Calculated properties

Task: estimate the r2SCAN+rVV10 result for a surface Hf atom (bonded to 4 O and 2 F, and to O of the adsorbate; 1.0 Å below the adsorbate-free surface's top heavy atom) beside intact adsorbed iPrOH on fluorinated monoclinic HfO2(001) surface with 7.6 bridging F atoms per nm² (at a coverage of 0.95/nm²) (remark: one of several forms of this termination; the surface is metastable, as it has a lower form).
Answer: Hf-O bond length (min) 1.94 angstrom, maximum Hf–O bond length 2.27 angstrom, Hf-F bond length (min) 2.10 angstrom, maximum Hf–F bond length 2.17 angstrom and Hf(surface)-O(adsorbate) bond distance 2.23 angstrom

Task: estimate the r²SCAN result for an O atom (bonded to 1 Ga and 3 Zn; 3.69 Å from the defect) at an O vacancy holding two H (charge +2; as one H on metal and a hydroxyl; the missing O was bonded to 1 Ga and 3 Zn; nearest metals Ga at 1.7 Å, Zn at 2.1 Å, Zn at 2.1 Å, Zn at 2.3 Å and Zn at 3.4 Å) in Ga-Zn-O in the amorphous phase (Ga:Zn at. ratio 1:5) (remark: such values missed their lab check; a learned potential made the glass).
Answer: nuclear quadrupole coupling constant C_Q of ¹⁷O 2.35 MHz and quadrupole asymmetry parameter η 0.73

Task: estimate the r2SCAN+rVV10 result for the band of the bend of OH bonded to Hf and Si (the lower in wavenumber of 2 such; one mode per cell) at the reacting site before the step Hf-O-H* + AlMe3 → Hf-O-AlMe2* + CH4 (earlier: HfCl4 binds at O-H and loses Cl as HCl, then H2O replaces the grafted group's Cl with OH, releasing HCl (three times)) on Q³ α-cristobalite SiO2(101) surface (4.9 SiOH nm⁻²) (lateral cell size 1.6 nm²) (remark: such values missed their lab check in r2SCAN+rVV10; less sure, as it couples to atoms that were held).
Answer: harmonic wavenumber 521 1/cm

Task: estimate the r2SCAN+rVV10 result for the band of the Si-O stretch of O bonded to Ga and Si (mixed with the Ga-O stretch of O bonded to Ga and Si; 2 modes per cell) at the reacting site after the step O-H* + O-SiMe2(NMe2)* → (O)2SiMe2* + HNMe2 (earlier: SiMe2(NMe2)2 binds at O-H and loses NMe2 as HNMe2) on InGaZnO4 (amorphous, surface OH: 6.9 nm⁻²) (lateral cell size 1.2 nm²) (remark: such values missed their lab check in r2SCAN+rVV10; one small patch, and a learned potential made the glass; the product may have lower forms).
Answer: harmonic band position averaged over modes with intensities as weights 955 1/cm and harmonic frequency of the deuterated isotopologue (D replacing H) 950 1/cm

Task: estimate the r2SCAN+rVV10 result for the reaction Al(acac)* + F* + Sn(acac)2(g) → Al(acac)2* + SnF(acac)(g) at a top Al atom (originally bonded to 3 F and 3 O) on fluorinated alpha-Al2O3(0001), 10.2 F/nm² (rebuilt surface geometry, in-plane cell area 1.37 nm²) (remark: not checked against measurements; crowded by its periodic images; the surface has many rebuilt forms, and lower ones may exist).
Answer: ligand uptake energy (negative = exothermic) -0.70 eV

Task: estimate the r²SCAN result for the tin-beryllium pair (SnGa–BeGa) in ZB gallium monoarsenide (charge 0, Cs symmetry, local vibrational mode: the highest of 3).
Answer: kinetic energy distribution (KED) fraction for the Be atom in the defect 0.93, modal KE fraction (As neighbour, 2.29 Å from defect Be) 0.03 and angular deviation from ⟨100⟩ of the motion of the beryllium atom in the defect 21 deg

Q: What does RPBE ΔSCF on r2SCAN+rVV10 geometries give for a Si atom (in ClSi; bonded to Cl, and to 4 Ta of the surface) of reacted SiCl4 (split into ClSi (on Ta) and 3 × Cl (on Ta)) on bare Ta(110) (coverage 0.81 per nm²) (remark: its lab check passed, but had no case like this; other products may be lower)?
A: The Si 2p3/2 binding energy (referenced to the Fermi level, calibrated to one measured line) is 99.00 eV.

Q: What does ωB97M-V/C-PCM//B3LYP-D4 give for silicon–silicon bond cleavage of Si(OH)3–SiH2CH3 by HF2⁻ in water, modelling carbon-doped silicon (3 extra explicit H2O, [etchant] = 1 M, associative pathway) (remark: this method missed its lab check; the change with temperature is unreliable)?
A: The common logarithm of the transition-state theory (TST) rate per bond per second in 1 molar etchant at 80 °C is -1.2.

Q: What does r2SCAN+rVV10 with HSE06 band edges give for ruthenium at an interstitial site (Ru_i) in ordered Ga0.5Al0.5Sb in P-4m2, no. 115 (ordered phase of the alloy) (remark: a lower state may be missing; a charge may not be stable; such peaks were too low in GaN)?
A: The peak photon energy emitted if electron capture by the +1 charge state is radiative is 0.74 eV.

Q: What does r2SCAN+rVV10 give for the reaction N-AlCl2* + NH3 + NH3 → N-AlCl(NH2)* + NH3·HCl (co-reactant's ligand exchange; following N-H* + AlCl3 → N-AlCl2* + HCl; the grafted Al is bonded to one N and two NH2 of the surface) on NH2/H-terminated AlN(10-10) (one NH2 per surface Al, one H per surface N) (periodic cell with a 0.93 nm² cross section) (remark: not checked against measurements; other bonds change too)?
A: The net energy change for adsorption plus surface reaction, starting from separated reactants and excluding product desorption is -0.56 eV.

Q: What does DD-PBE0 on HSE06 geometries give for the fluorine-manganese pair (F_i–Mn_Ga) in wurtzite gallium mononitride (charge -1, spin 2, about Cs symmetry, nucleus: N with 1 Mn at 1.95 Å and 3 Ga at 1.95 to 1.96 Å, 1.95 Å from the atom with the most spin)?
A: The isotropic ¹⁴N hfcc is -3.05 MHz, the axial part b of the ¹⁴N hyperfine interaction (A∥ = a_iso + 2b) is -0.69 MHz, the e²Qq/h (¹⁴N) is -0.35 MHz and the integrated spin magnetization in the atom's Voronoi volume is -0.004 electrons.

Task: estimate the rev-vdW-DF2 result for the reaction of adsorbed C6H6 with adsorbed O to form adsorbed cyclic CCHCHCHCHCH and adsorbed OH on Rh(100) (remark: this method missed its lab check).
Answer: transition-state energy relative to the separately adsorbed reactants 1.27 eV